{"formula": "LuCuO3", "sg": "Pbcm", "xc": "LAK", "remark": "doubtful: it includes the strain energy of another functional's geometry", "formation energy [eV per atom]": -2.36}
{"formula": "InSbSSe2", "sg": "P3m1", "xc": "HSE06+D3(BJ)", "calculated band gap [eV]": 0.84}
{"formula": "beta-zinc pyrovanadate", "sg": "C2/m, monoclinic", "case": "under biaxial strain of -3% in the (001) plane", "xc": "PBEsol", "remark": "doubtful: it relaxed to a cell whose proportions differ from the given one's by over 8%", "hole mass (harmonic mean over directions) [m_e]": 2.423, "energy relative to the unstrained cell [meV/atom]": 10.31, "mean in-plane stress, positive in tension [GPa]": -4.525}
{"formula": "AgCuInGaSe4", "sg": "I-4", "case": "+2% biaxial strain in the (100) plane", "xc": "SOGGA", "energy relative to the unstrained cell [meV/atom]": 3.290, "mean in-plane stress, positive in tension [GPa]": 1.108}
{"formula": "WSSe", "sg": "Pm, monoclinic", "case": "uniaxially strained by +1.5% along [001]", "xc": "r²SCAN+D3(BJ)", "lattice constant a [Å]": 5.592, "lattice constant b [Å]": 3.231, "lattice constant c [Å]": 12.99, "density [g/cm³]": 8.344, "mean distance to the nearest neighbour [Å]": 2.446, "shortest distance from S to its first shell of neighbours [Å]": 2.398}
{"formula": "LuZrN2", "sg": "P4/mmm", "xc": "rMS-RPBEl", "density of states within about 0.2 eV of the Fermi level [states/eV per atom]": 0.217, "mean Fermi velocity [10⁵ m/s]": 9.199}
{"formula": "SrMg2Cd2", "sg": "I4/mmm, tetragonal", "xc": "r²SCAN", "volume [Å³ per atom]": 27.4}
{"formula": "GaAl2P3", "sg": "Cc, monoclinic", "case": "uniaxially strained by +1% along [100]", "xc": "SevenNet-0 (machine-learned potential)", "energy relative to the unstrained cell [meV/atom]": 0.556, "uniaxial stress, positive in tension [GPa]": 0.868}